Calculated properties

alpha-Mg3N2, Fe_Mg, 1 in every 24 substituted | r2SCAN+rVV10 | total magnetization of the cell: 4 μB | largest on-site spin moment: 3.165 μB
In2Al2N3P (#156) | r²SCAN | ΔHf: -0.54 eV/atom
K2PbHfSe4 (#10), neutral V_Hf, 32-atom cell, chemical potentials of the pure elements | r2SCAN+rVV10 | formation energy E_f: 6.79 eV
La2RhAl4Ge2(100) (#139), 8.5 Å thick film | r²SCAN | E_surf: 1.21 J/m2
BaTiF6, (11-20) slab, around 7 Å in thickness | N12-SX | electron affinity χ: 4.02 eV
Mg2Ta2O7 (#2) | GGA-PBEsol | direction-averaged hole mass mh (harmonic mean): 2.293 m_0 | G_Hill: 50.07 GPa | aggregate Young's modulus Y (VRH): 130.7 GPa | νH: 0.305 | isotropic aggregate VP: 5.338 km/s
Ti5VPb2O (#8) | r²SCAN | density of states within about 0.4 eV of the Fermi energy: 0.848 states/eV per atom | mixing enthalpy with respect to P-3m1 Ti6Pb2O and P-3m1 V6Pb2O: -4.610 meV atom⁻¹
Mn4FePtNi4, (110) slab, film thickness ~9 Å, plane indexed on the ordered lattice, Pd replacing the outermost Mn atoms | r²SCAN (remark: doubtful) | DOS spin polarization near EF: -29.99 %